Calculated properties

Task: estimate the r2SCAN meta-GGA result for monoclinic NbSc (space group #11).
Answer: states at the Fermi level 0.58 per eV per atom